{"compound": "In5Sn4Bi", "space_group": "P4/mmm", "method": "DFT (r2SCAN)", "calculated band gap [eV]": 0.0}
{"compound": "Ti5O2", "space_group": "C2/c", "method": "DFT (r2SCAN)", "colour CIELAB (L*)": 78, "colour CIELAB (a*)": -1, "colour CIELAB (b*)": 1, "colour CIELAB (C*)": 1}
{"compound": "Ba2CaSeO6", "space_group": "Fm-3m", "method": "hybrid DFT (HSE06)", "calculated band gap [eV]": 4.3}
{"compound": "CaMg3Pd4", "space_group": "P4/mmm", "method": "DFT (r2SCAN)", "interband ε2 (3 eV)": 5.7, "interband ε2 (5 eV)": 3.8}
{"compound": "C8H5ClO3", "space_group": "P21/c", "method": "r2SCAN+SOC", "valence spin splitting [meV]": 0.00, "valence spin splitting coefficient α [eV Å]": 0.00, "conduction spin splitting [meV]": 0.00, "conduction spin splitting coefficient α [eV Å]": 0.00}
{"compound": "CaLa4S5", "space_group": "I4/m", "method": "r2SCAN+rVV10", "quadrupole coupling size (La) [MHz]": 7.41, "highest NQR line (La) [MHz]": 1.58}
{"compound": "AlRhNpO6", "space_group": "P42nm", "method": "r2SCAN+U", "volume [Å³ per atom]": 11}
{"compound": "SrPt3Si", "space_group": "C2/m", "method": "DFT (r2SCAN)", "interband ε2 (0.5 eV)": 60, "interband ε2 (0.75 eV)": 37, "interband ε2 (1 eV)": 31, "interband ε2 (1.25 eV)": 34, "interband ε2 (1.5 eV)": 29, "interband ε2 (2 eV)": 18}
{"compound": "MgCdSnF6", "space_group": "P312", "method": "DFT (r2SCAN)", "nearest neighbours (Mg–F) [Å]": 2.00, "nearest neighbours (Cd–F) [Å]": 2.23, "nearest neighbours (Sn–F) [Å]": 2.42}
{"compound": "Zr4Fe3Ru", "space_group": "P4/mmm", "method": "DFT (r2SCAN)", "energy of formation [eV per atom]": -0.2}
{"compound": "Y3SbSe6", "space_group": "Cmc21", "method": "r2SCAN+rVV10", "energy above hull [meV/atom]": 71, "cohesive energy [eV/atom]": 4.85, "density [g/cm³]": 5.34, "formation energy with spin-orbit coupling [eV/atom]": -1.642}
{"compound": "CsCoNp2S4", "space_group": "Cmcm", "method": "DFT (r2SCAN)", "states at Fermi level with spin-orbit coupling [per eV per atom]": 0.21}